First-principles data

Gold replacing aluminum in 2H delafossite copper aluminum dioxide (1 in every 8 substituted) was studied in DFT (r2SCAN) (remark: doubtful: the moment doesn't fit the electron count, so bands are partly filled on this k-mesh), where its cell spin magnetic moment equals 1.04 Bohr magnetons and its maximum atom-resolved spin moment equals 0.456 Bohr magnetons.

Silver replacing tantalum in cubic potassium metatantalate (x_Ag = 25%) was studied in WC (remark: doubtful: the moment doesn't fit the electron count, so bands are partly filled on this k-mesh), where its cell spin magnetic moment equals 0.712 Bohr magnetons and its maximum atom-resolved spin moment equals 0.090 Bohr magnetons.

Within r2SCAN+D3(BJ), titanium replacing antimony in Ag5SbS4 in No. 36 (1 in every 4 substituted) is found to have a cell spin magnetic moment of 1 Bohr magnetons and a maximum atom-resolved spin moment of 0.641 Bohr magnetons.

Within rVV10, neutral interstitial polonium in Pb2Bi2S3Po2 in No. 164 (periodic cell with 36 atoms) (remark: doubtful) is found to have a cell spin magnetic moment of 0.444 Bohr magnetons and a maximum atom-resolved spin moment of 0.129 Bohr magnetons.

Within DFT (r2SCAN), antimony replacing sulfur (5-fold site) in CsPS3 in No. 71 (1 in every 18 substituted) is found to have a cell spin magnetic moment of 1 Bohr magnetons and a maximum atom-resolved spin moment of 0.294 Bohr magnetons.

Within r2SCAN+D3(BJ)-ATM, bismuth replacing selenium in a sheet of ordered SnS1.5Se0.5 (1 in every 6 substituted) is found to have a cell spin magnetic moment of 1 Bohr magnetons and a maximum atom-resolved spin moment of 0.304 Bohr magnetons.

Within DFT-PBEsol, cobalt replacing gallium (4-fold site) in calcium gallium oxide (Ca2Ga2O5) in No. 46 (x_Co = 12.5%) is found to have a cell spin magnetic moment of 4 Bohr magnetons and a maximum atom-resolved spin moment of 2.640 Bohr magnetons.

Neutral antisite gallium on the selenium sublattice (site 2 of 3) in In4Ga2Te3Se3 in No. 156 (periodic cell with 36 atoms) was studied in DFT (LDA) (remark: doubtful: the moment doesn't fit the electron count, so bands are partly filled on this k-mesh), where its cell spin magnetic moment equals 0.750 Bohr magnetons and its maximum atom-resolved spin moment equals 0.214 Bohr magnetons.

Within DFT-PBEsol, oxygen replacing fluorine (site 4 of 5) in sodium zirconium vanadium fluoride (NaZr2VF11) in No. 12 (1 in every 22 substituted) is found to have a cell spin magnetic moment of 5 Bohr magnetons and a maximum atom-resolved spin moment of 2.004 Bohr magnetons.

Within HLE17, silver replacing zinc in magnesium zinc oxide (Mg5ZnO6) in No. 123 (1 in every 4 substituted) (remark: doubtful) is found to have a cell spin magnetic moment of 0.913 Bohr magnetons.

Within hybrid DFT (HSE06), lead replacing indium (site 1 of 4) in In4Al3As6Sb in No. 8 (1 in every 12 substituted) (remark: doubtful) is found to have a cell spin magnetic moment of 0.500 Bohr magnetons and a maximum atom-resolved spin moment of 0.065 Bohr magnetons.

Within DFT-PBEsol, neutral lithium in an interstitial position in rubidium magnesium manganese fluoride (Rb2MgMnF6) in No. 225 (periodic cell with 40 atoms) is found to have a cell spin magnetic moment of 19.07 Bohr magnetons and a maximum atom-resolved spin moment of 4.153 Bohr magnetons.

Within DFT-PBEsol, germanium replacing phosphorus (site 1 of 2) in BaCoP2O7 in No. 2 (1 in every 12 substituted) is found to have a cell spin magnetic moment of 19 Bohr magnetons and a maximum atom-resolved spin moment of 2.617 Bohr magnetons.

Within DFT-PBEsol, a neutral Bi-on-Te antisite in La2BiSbTe2 in P-4m2 (24-atom cell) (remark: doubtful) is found to have a cell spin magnetic moment of 0.334 Bohr magnetons and a maximum atom-resolved spin moment of 0.105 Bohr magnetons.

Within DFT-PBEsol, a neutral O vacancy (4-fold site) in CuTi2O5 in C2/c (32-atom cell) (remark: doubtful) is found to have a cell spin magnetic moment of 0.157 Bohr magnetons and a maximum atom-resolved spin moment of 0.409 Bohr magnetons.

Ru substituting for Ti in tetragonal SrTiO3 in I4/mcm (1 in 8) was studied in optB88-vdW, where its cell spin magnetic moment equals 2.001 Bohr magnetons and its maximum atom-resolved spin moment equals 1.339 Bohr magnetons.